formula  system  functional  remark  result
MoO2Cl2 adsorbed on Si-terminated Mo5Si3(110)  -  detailed balance with unit sticking on r2SCAN+rVV10//rev-vdW-DF2  the same calculation in rev-vdW-DF2 missed its lab check on binding energies  log10 of the thermal desorption rate constant k$_{des}$ in s⁻¹ at 200 °C -12.3; log10 of the thermal desorption rate constant k$_{des}$ in s⁻¹ at 300 °C -6.9; log10 of the thermal desorption rate constant k$_{des}$ in s⁻¹ at 400 °C -3.1
(10$\bar{1}$0) surface of AlN with one NH$_2$ group bonded to each outermost aluminum and one hydrogen atom to each outermost nitrogen  band of the Al-N stretch of NH2 bonded to Al and Hf (one mode per cell) at the reacting site after the step N-H* + Hf(NEtMe)4 → N-Hf(NEtMe)3* + HNEtMe, 0.9 nm² per periodic cell  r2SCAN+rVV10  not checked against measurements; noisy force constants; the product may have lower forms  infrared band strength per cell for out-of-plane polarisation 12 km/mol
breakup of surface-bound P2 into 2 adsorbed P on NbSi$_2$(10$\bar{1}$2) terminated by Si  -  rev-vdW-DF2  this method missed its lab check; the surface itself rearranges  forward barrier E$_a$,fwd, referenced to the adsorbed reactant 0.75 eV
amorphous In-Ga oxide (In:Ga = 3:1)  In atom (neighbours O at 2.07, 2.13, 2.15, 2.21, 2.27 and 2.43 Å; nearest metal Ga at 2.94 Å; 4.46 Å from the defect) at an O vacancy holding one H (charge 0; as H on metal; the missing O was bonded to 2 In and 1 Ga; nearest metals In at 2.0 Å, In at 2.1 Å, In at 3.4 Å, In at 3.5 Å and In at 3.7 Å)  DFT (r2SCAN)  not checked against measurements; a learned potential made the glass; this method's Ga and In couplings were 30 to 70% too small in two measured radicals; the isotropic part lacks core polarization; this form is never the stable one in HSE06  a$_{iso}$(¹¹⁵In) 45.1 MHz; ¹¹⁵In hyperfine interaction along the principal axis of weakest coupling 43.4 MHz; intermediate-magnitude principal value of the ¹¹⁵In hyperfine tensor 44.0 MHz; ¹¹⁵In A-tensor principal value (largest by absolute value) 47.9 MHz
NiSi$_2$  type-B ledge (close-packed, with a triangular microfacet as its riser) on the (111)-oriented surface, fluorite structure, unreconstructed, terrace ending in a whole Si-Ni-Si layer, one layer high, from the vicinal (331) surface with terraces 7.7 Å wide, third lowest-energy edge termination in PBEsol at midway chemical potentials, whose least coordinated atom is Si with 4 neighbours, with 1 more Si atom per period than the crystal and its terraces would have, for the Ni atom with 6 neighbours within 2.80 Å  DFT (PBEsol)  -  z − z$_{bulk}$ (z along the outward normal of the vicinal surface) -0.08 Å; mean bond strain with respect to the bulk crystal -1.0 %; mean energy of the filled d states (E$_F$ set to zero) -2.76 eV
reaction Ti(N(CH3)2)4(g) + 3 Al(CH3)3(g) + 5/2 H2(g) → Al3Ti(s) + 4 CH3NCH2(g) + 9 CH4(g)  -  CCSD(T) with measured sublimation enthalpies and rev-vdW-DF2's formation energy of the solid  -  reaction enthalpy ΔH at T = 298 K -0.89 eV
amorphous multicomponent oxide with In, Ga and Zn cations in a mole ratio of 2:1:1  O atom (bonded to 2 Ga and 1 Zn; 3.44 Å from the defect) at interstitial H (charge +1; as a hydroxyl; nearest metals Zn at 2.3 Å, Zn at 2.3 Å, In at 2.6 Å, Ga at 2.8 Å and In at 3.0 Å)  LAK on r2SCAN geometries  such values missed their lab check; a learned potential made the glass  ¹⁷O quadrupolar coupling constant C_Q 4.01 MHz
clean (110) facet of Mo  reaction SiH3(NiPr2) → SiH3* + NiPr2* (SiH3(NiPr2) = (diisopropylamino)silane) at a full inhibitor layer of butanethiol (bound by BuSH → C4H9S* + ½ H2; 5.9 per nm²), less one molecule per cell,, A = 1.54 nm², P = 10 Pa  transition-state theory on r2SCAN+rVV10  not checked against measurements; from a constrained structure, not a true saddle; the final products' energy is unknown; the inhibitors move aside, over an unknown barrier; with estimated vibrations  log10 of the site-normalised net rate (s⁻¹) at 150 °C, parallel reactions not considered -28.8; log10 of the site-normalised net rate (s⁻¹) at 250 °C, parallel reactions not considered -23.7; log10 of the site-normalised net rate (s⁻¹) at 350 °C, parallel reactions not considered -20.1